{"compound": "2C_Se (adjacent sites, opposite Se planes) in freestanding 1L 2H-WSe2", "method": "r²SCAN+rVV10", "remark": "a lower bound, as the guest's own compounds aren't counted; not checked against measurements", "E_f (q = 0), W-rich, μ_C from graphite [eV]": 4.37, "E_f (q = 0), Se-rich, μ_C from graphite [eV]": 6.00}